Calculated properties

Within r²SCAN, CoAs (Pnma) is found to have a magnetic moment per atom of 0.17 μB per atom.

Within r²SCAN, Rb₂SrBr₄ (Cmce) is found to have a cell volume per atom of 42.4 A^3/atom.

ordered ZnSnSb₁.₅P₀.₅ (C2) was studied in r²SCAN+rVV10, where its cell volume per atom equals 28.6 A^3/atom.

Ti₁₆Fe₁₅Ge (Fm3̄m) was studied in r²SCAN (remark: the magnetic order is undecided), where its maximum local magnetic moment equals 1.96 μ_B, its magnetisation μ_0M equals 0.19 T and its absolute value of the spin polarization at E_F equals 9 %.

the Th₅Pb₄(101̄0) surface (P6₃/mcm) was studied in r²SCAN, where its surface energy equals 0.98 J/m2.

La₂MgO₂Se₂ (Ibam) was studied in r²SCAN+U, at the ground state's structure, where its Ce(III) 5d level depth below E_C (est.) equals 0.27 eV.

Within r²SCAN, Mg₁₅MoSi₁₆O₄₈ (Cm) is found to have a G of 111 GPa and a modulus of elasticity in tension of 284 GPa.

CdGeO3 ilmenite (R-3) was studied in r²SCAN+U, where its magnetic moment per atom equals 0.00 μB per atom.

An interstitial C atom in Fe₅Ga (Cmmm) was studied in r²SCAN, where its single-atom carbon binding energy in the host equals -0.88 eV, its relaxation volume Ω_rel of an interstitial carbon atom equals 6.1 Å³ and its change in total magnetic moment of the cell on adding one C atom equals -1.92 μ_B.

Within r²SCAN+rVV10, Ti₄N (Cmmm) is found to have a cell volume per atom of 14.5 A^3/atom.

the Bi₈Ge₇RuTe₂₀(001) surface (Cm) was studied in r²SCAN+rVV10, where its surface energy equals 0.16 J/m2.

Within r²SCAN, ZrTi₂Te (Cmcm) is found to have an incompressibility of 115 GPa.